DFT results

Compound & Space group & System & Theory & Remark & DOS near E$_F$ (about ±0.4 eV) [states/eV per atom] \\
\hline
Ni4AuIn & F-43m & Hg substituting for Au, 1 in 4 & HISS & not the ground state; doubtful & 0.571 \\
Sc4SnBiN2 & P-6m2 & C substituting for N, 1 in 8 & hybrid DFT (HSE06) & - & 0.364 \\